According to r²SCAN, interstitial H near the interface of monoclinic ZrO2(001) on amorphous SiO2 (0.1 Å into the amorphous SiO2 from interface 1, bonded to 1 O at charge +1, bonded to 1 Si + 1 Zr at charge -1) (remark: one site in one model; the same calculation in HSE06 missed its lab check) has a transition level above valence band of monoclinic ZrO2 (+1/-1) of 3.69 eV.